r2SCAN meta-GGA gives the hcp Ru Σ13 (31$\bar{4}$0)[0001] symmetric tilt grain boundary containing O (in the boundary plane on an Ru site, 1 solute per 0.83 nm²) (remark: this method missed its lab check; the solute relaxes over 1 Å off that site) an energy change on moving the solute from an interstitial site in bulk Ru to the segregation site of -1.26 eV.